tetragonal Mg5In4Al(101) (space group P4/mmm, No. 123), film thickness 9.4 Å
functional: GGA-PBEsol
remark: doubtful
DOS within ~0.2 eV of EF: 0.485 states/eV per atom

wolframite-type FeVO4(001) (space group P2/c, No. 13), film thickness 7.1 Å
functional: HISS
remark: not the ground state
largest atomic spin magnetic moment: 4.156 μ_B

Pt3Ag2, (0001) slab, ~12 Å thick, outermost Pt replaced by Ru
functional: GGA-PBEsol
average nearest-neighbor distance ⟨dNN⟩: 2.751 angstrom
thickness between the outermost atoms: 9.376 angstrom
shortest interatomic distance between a substituted site and the remainder of the film: 2.807 angstrom

monoclinic Zr3Nb2N5(100) (space group C2/m, No. 12), film thickness 4.6 Å
functional: GGA-PBEsol
DOS within ~0.2 eV of EF: 0.692 states/eV per atom

orthorhombic La2PtCu3Al4 (space group C222, No. 21), Sn-for-Al substitution (site 2 of 3), 1 in every 12 substituted
functional: r²SCAN
energy of substitution: -0.20 eV

monoclinic PtAg3(010) (space group C2/m, No. 12), film thickness 5.7 Å
functional: HSE
remark: doubtful
vacuum work function: 4.34 eV

tetragonal Tl2PtCl4Br2 (space group I4/mmm, No. 139), Sb-for-Pt substitution, 1 in every 4 substituted
functional: HSE
remark: doubtful: it includes the strain energy of another functional's geometry
energy of substitution: -0.39 eV

monoclinic In6Al2N5P3 (space group Cm, No. 8), neutral N self-interstitial, calculated in a cell of 32 atoms
functional: HSE
DOS within ~0.4 eV of EF: 0.081 states/eV per atom

trigonal Li2UBr6 (space group P-31c, No. 163), 2D sheet, 1L
functional: HISS
remark: not the ground state
electron effective mass: 4.69 m_e

orthorhombic CoPt3(110) (space group Pmmm, No. 47), film thickness 4.4 Å
functional: r²SCAN
largest atomic spin magnetic moment: 2.329 μ_B

trigonal Ba6As4BiSb (space group P31m, No. 157)
functional: revTPSS
remark: doubtful: it includes the strain energy of another functional's geometry
formation energy per atom: -1.08 eV per atom

Ca2PbI6 (space group P-31m), sheet, 2 layers
functional: rVV10
ionization potential: 6.47 eV

monoclinic PdSnSe4 (space group P2/m, No. 10), 2D sheet, thickness of 3 layers
functional: HSE06+D3(BJ)
electron affinity (EA): 5.13 eV

orthorhombic ScZnCrO4 (space group Imma, No. 74)
functional: HSE
calculated largest eigenvalue gap in the neighborhood of the Fermi level: 4.434 eV
calculated highest occupied to lowest unoccupied eigenvalue gap: 4.434 eV
largest atomic spin magnetic moment: 2.604 μ_B

orthorhombic SrGeOSe2 (space group P212121, No. 19)
functional: r2SCAN+rVV10
hole eff. mass (directional harmonic avg.): 0.734 m_e

monoclinic Sn2OF2 (space group C2/m, No. 12), neutral O-site vacancy, relative to the pure elements, supercell of 30 atoms
functional: r2SCAN+rVV10
ΔEf: 4.22 eV

monoclinic In6P5As (space group Pm, No. 6), neutral P-site vacancy (site 5 of 5), calculated in a cell of 24 atoms
functional: HSE
calculated largest eigenvalue gap in the neighborhood of the Fermi level: 0.373 eV
calculated highest occupied to lowest unoccupied eigenvalue gap: 0.000 eV

Hf3Si (space group Pm-3m), (111) surface, 4.9 Å film
functional: r2SCAN+SOC
vacuum work function: 4.14 eV

orthorhombic Be8HfZr3 (space group Fmmm, No. 69)
functional: optB86b-vdW
remark: doubtful: it includes the strain energy of another functional's geometry
alloy formation enthalpy from the P6/mmm parent compounds Be2Hf and Be2Zr: 0.519 meV/atom

SrZrO3 (space group Pnma), P substituting for O (site 2 of 2), 4.17% P
functional: HISS
calculated highest occupied to lowest unoccupied eigenvalue gap: 2.202 eV
net μ_spin per cell: 1 μ_B
largest atomic spin magnetic moment: 0.507 μ_B

monoclinic NaGeSbTe3 (space group Cm, No. 8)
functional: GGA-PBEsol
unit-cell edge length a: 7.389 angstrom
b: 4.256 angstrom
cell parameter along the c axis: 11.09 angstrom
ρ_calc: 5.714 g/cc
average nearest-neighbor distance ⟨dNN⟩: 3.016 angstrom
average distance d_avg from Sb to the 6 nearest atoms: 3.048 angstrom
experiment: Ge0.5Na0.5Sb0.5Te1.5 (alloy, cubic, Fm-3m): density = 5.64 g/cm³ (calculated from lattice parameters; quenched, metastable)

CoPtCuAl5, (110) slab, ~8 Å thick
functional: HSE
magnetization M: 0.15 Bohr magnetons per atom

MgYbGa4 (space group P-6m2), (11-20) surface, 10.9 Å film
functional: HSE
remark: doubtful: it includes the strain energy of another functional's geometry
γ_surf: 0.97 J m⁻²

Zn5Se3Te2 (space group R3m)
functional: Stillinger-Weber (force field)
elastic stiffness constant C44: 23.58 GPa
Hill-averaged Poisson ratio: 0.319
polycrystalline longitudinal elastic wave velocity vl: 4.620 km s⁻¹
transverse acoustic velocity vT in polycrystalline form: 2.381 km s⁻¹
Debye temperature (elastic): 271.2 K